Simulation summary

HSE06 hybrid DFT predicts that orthorhombic BaAg2SiTe4 (space group I222) has a computed energy gap of 0.38 eV.
HSE06 hybrid DFT predicts that orthorhombic Ba4AgAuO6 (barium silver gold oxide) (space group Cmcm) has a computed energy gap of 3.06 eV.
r²SCANh predicts that triclinic TlCu7In8S16 (thallium copper indium sulfide) (space group P1) (spin-restricted) has a computed energy gap of 1.02 eV.
HSE06 hybrid DFT gives monoclinic KNaMg3O4 (potassium sodium magnesium oxide) (space group Cm) a computed energy gap of 4.09 eV.
HSE06 hybrid DFT predicts that orthorhombic Sr3GaP3 (strontium gallium phosphide) (space group Cmce) has a computed energy gap of 1.38 eV.
r2SCAN meta-GGA predicts that hexagonal ThNi2Al3 intermetallic (space group P6/mmm) has a computed energy gap of 0.00 eV. In the lab, it shows a band gap of 0 eV (Haucke compound, a metal, no gap).
r2SCAN meta-GGA predicts that stannite Cu2CdSnS4 (space group I-42m) has a computed energy gap of 0.29 eV. Experimentally, it has a band gap of 1.4 eV (tetragonal).
r2SCAN meta-GGA gives tetragonal Ti3Re2Cu intermetallic (space group P4/mmm) a computed energy gap of 0.00 eV.
r²SCAN+rVV10 gives orthorhombic Hg2ZnTe2S (space group Cmc2_1) a computed energy gap of 0.31 eV.
DD-r²SCANH predicts that pseudowollastonite (CaSiO3) (space group C2/c) has a computed energy gap of 8.64 eV.
r2SCAN meta-GGA gives cubic MgGe64 (magnesium germanide) (space group P-43m) (spin-restricted) a computed energy gap of 0.00 eV.
r2SCAN meta-GGA predicts that tetragonal LiRhGe (lithium rhodium germanide) (space group P4/nmm) has a computed energy gap of 0.00 eV.